Simulation summary

## the gas-phase dissociative electron attachment e⁻ + La(SH)3 → La(SH)2 + SH⁻
r²SCAN-D4//ωB97X-D3(BJ) results
remark: not checked against measurements
thermodynamic threshold energy at 0 K: 1.76 eV

## the gas-phase dissociative electron attachment e⁻ + AlEtCl2 → AlCl2 + C2H5⁻
CCSD(T)//ωB97X-D3(BJ) results
remark: not checked against measurements
thermodynamic threshold energy at 0 K: 3.58 eV

## gas-phase dissociative attachment (e + C₂HCl₃ → CHCl + CCl₂⁻), parent molecule: trichloroethylene
CCSD(T)//ωB97X-D3(BJ) results
remark: not checked against measurements; a ground state's spin is unsure; spin-contaminated
thermodynamic threshold energy at 0 K: 4.17 eV

## gas-phase dissociative electron attachment e⁻ + GaMe2(dmp) → GaMe(dmp)⁻ + CH3, dmp: 3-dimethylaminopropyl
PBE0-D3(BJ)//ωB97X-D3(BJ) results
remark: not checked against measurements
thermodynamic threshold energy at 0 K: 2.81 eV

## gas-phase dissociative electron attachment e⁻ + Hf(NH2)3(NMe2) → Hf(NH2)3 + NMe2⁻
r²SCAN-D4//ωB97X-D3(BJ) results
remark: not checked against measurements
thermodynamic threshold energy at 0 K: 3.38 eV

## gas-phase electron-impact dissociative ionization WO₂Cl + e⁻ → Cl⁺ + WO₂ + 2e⁻
ωB97M-V//ωB97X-D3(BJ) results
remark: not checked against measurements; spin-contaminated
thermodynamic threshold energy at 0 K: 17.83 eV

## the gas-phase dissociative electron attachment e⁻ + ZrCl3(OSiMe3) → ZrCl2(OSiMe3) + Cl⁻
B2GP-PLYP-D3(BJ)//ωB97X-D3(BJ) results
remark: not checked against measurements
thermodynamic threshold energy at 0 K: 1.57 eV

## electron-impact fragmentation of MoOCl(OH) gas into the cation MoCl(OH)⁺ and the atomic anion O⁻
B2GP-PLYP-D3(BJ)//ωB97X-D3(BJ) results
remark: not checked against measurements
thermodynamic threshold energy at 0 K: 13.34 eV

## the gas-phase dissociative ionization e⁻ + MoFCl → MoF⁺ + Cl + 2 e⁻
CCSD(T)//ωB97X-D3(BJ) results
remark: not checked against measurements
thermodynamic threshold energy at 0 K: 12.06 eV

## gas-phase ion-pair formation e⁻ + Ga(MeCp)Me → GaMe⁺ + MeCp⁻ + e⁻
B2GP-PLYP-D3(BJ)//ωB97X-D3(BJ) results
remark: not checked against measurements
thermodynamic threshold energy at 0 K: 7.38 eV

## gas-phase electron-impact dissociative ionization ZrOI + e⁻ → O⁺ + ZrI + 2e⁻
CCSD(T)//ωB97X-D3(BJ) results
remark: not checked against measurements; a large triples correction; a ground state's spin is unsure
thermodynamic threshold energy at 0 K: 21.58 eV

## gas-phase dissociative ionization e⁻ + Ir(NMe2)2 → Ir(NMe2) + NMe2⁺ + 2 e⁻
ωB97M-V//ωB97X-D3(BJ) results
remark: not checked against measurements; a ground state's spin is unsure; the ion is taken intact, though it has a lower isomer
thermodynamic threshold energy at 0 K: 12.11 eV

## reaction AlCl₂(OSiH₃)(g) + e⁻ → AlCl₂⁺(g) + SiH₃O(g) + 2e⁻
r²SCAN-D4//ωB97X-D3(BJ) results
remark: not checked against measurements
thermodynamic threshold energy at 0 K: 13.37 eV

## electron-induced cleavage of a free Ba(OH)₂ molecule into neutral Ba(OH), the OH⁺ fragment ion and 2 outgoing electrons
r²SCAN-D4//ωB97X-D3(BJ) results
remark: not checked against measurements
thermodynamic threshold energy at 0 K: 17.43 eV

## electron-attachment-induced cleavage of vapor-phase SiH₂Cl₂ into neutral SiH₂Cl and the atomic chlorine anion
r²SCAN-D4//ωB97X-D3(BJ) results
remark: not checked against measurements
thermodynamic threshold energy at 0 K: 1.04 eV

## the gas-phase ion-pair formation e⁻ + WBr → W⁺ + Br⁻ + e⁻
CCSD(T)//ωB97X-D3(BJ) results
remark: not checked against measurements; includes a large, rough spin-orbit shift
thermodynamic threshold energy at 0 K: 7.91 eV

## gas-phase ion-pair formation e⁻ + Si(NMe2)3(NEtMe) → Si(NMe2)3⁻ + NEtMe⁺ (rearranged) + e⁻
ωB97M-V//ωB97X-D3(BJ) results
remark: not checked against measurements
thermodynamic threshold energy at 0 K: 8.38 eV

## gas-phase dissociative ionization e⁻ + AlH(NEtMe2) → Al(NEtMe2)⁺ + H + 2 e⁻
B2GP-PLYP-D3(BJ)//ωB97X-D3(BJ) results
remark: not checked against measurements
thermodynamic threshold energy at 0 K: 7.52 eV

## the gas-phase dissociative electron attachment e⁻ + SbF2Cl → SbFCl + F⁻
B2GP-PLYP-D3(BJ)//ωB97X-D3(BJ) results
remark: not checked against measurements
thermodynamic threshold energy at 0 K: 1.41 eV

## e + SCl₂ → Cl + SCl+ + 2e (dissociative ionization, gas phase)
ωB97M-V//ωB97X-D3(BJ) results
remark: not checked against measurements
thermodynamic threshold energy at 0 K: 12.21 eV

## gas-phase electron-impact dissociative ionization (SiH₃)₂O + e⁻ → H⁺ + SiH₂(OSiH₃) + 2e⁻
CCSD(T)//ωB97X-D3(BJ) results
remark: not checked against measurements
thermodynamic threshold energy at 0 K: 17.56 eV

## the gas-phase dissociative electron attachment e⁻ + CH2NH2 → CH2=NH + H⁻, parent molecule: aminomethyl radical
CCSD(T)//ωB97X-D3(BJ) results
remark: not checked against measurements
thermodynamic threshold energy at 0 K: 0.82 eV

## the gas-phase dissociative ionization e⁻ + Ir(hfac)(C2H4)2 → Ir(C2H4)2⁺ + hfac + 2 e⁻, hfac: hexafluoroacetylacetonato
ωB97M-V//ωB97X-D3(BJ) results
remark: not checked against measurements; a ground state's spin is unsure
thermodynamic threshold energy at 0 K: 11.59 eV

## gas-phase dissociative ionization e⁻ + ZnEt(NH2) → ZnEt⁺ + NH2 + 2 e⁻
PBE0-D3(BJ)//ωB97X-D3(BJ) results
remark: not checked against measurements
thermodynamic threshold energy at 0 K: 10.41 eV

## gas-phase dissociative ionization e⁻ + BMeCl → BCl⁺ + CH3 + 2 e⁻
B2GP-PLYP-D3(BJ)//ωB97X-D3(BJ) results
remark: not checked against measurements
thermodynamic threshold energy at 0 K: 12.56 eV

## electron-impact fragmentation of NbOCl gas into the cation NbO⁺ and the atomic anion Cl⁻
B2GP-PLYP-D3(BJ)//ωB97X-D3(BJ) results
remark: not checked against measurements
thermodynamic threshold energy at 0 K: 8.11 eV

## gas-phase electron-impact dissociative ionization TaHCl₂ + e⁻ → Cl⁺ + TaHCl + 2e⁻
ωB97M-V//ωB97X-D3(BJ) results
remark: not checked against measurements; a ground state's spin is unsure
thermodynamic threshold energy at 0 K: 18.29 eV

## gas-phase dissociative electron attachment e⁻ + Se(vinyl)Cl → SeCl + C2H3⁻
B2GP-PLYP-D3(BJ)//ωB97X-D3(BJ) results
remark: not checked against measurements
thermodynamic threshold energy at 0 K: 2.43 eV

## the gas-phase ion-pair formation e⁻ + GeH2(SMe2) → GeH(SMe2)⁺ + H⁻ + e⁻
PBE0-D3(BJ)//ωB97X-D3(BJ) results
remark: not checked against measurements
thermodynamic threshold energy at 0 K: 8.53 eV

## gas-phase dissociative ionization e⁻ + Si(NMe2)2(NEtMe) → Si(NMe2)2 + NEtMe⁺ (rearranged) + 2 e⁻
B2GP-PLYP-D3(BJ)//ωB97X-D3(BJ) results
remark: not checked against measurements
thermodynamic threshold energy at 0 K: 7.17 eV

## the gas-phase dissociative electron attachment e⁻ + Mo(MeCp)(CO) → Mo(CO)⁻ + MeCp
r²SCAN-D4//ωB97X-D3(BJ) results
remark: not checked against measurements; a ground state's spin is unsure
thermodynamic threshold energy at 0 K: 3.03 eV

## gas-phase dissociative electron attachment e⁻ + VEtCl3 → VEtCl2⁻ (rearranged) + Cl
ωB97M-V//ωB97X-D3(BJ) results
remark: not checked against measurements
thermodynamic threshold energy at 0 K: 1.09 eV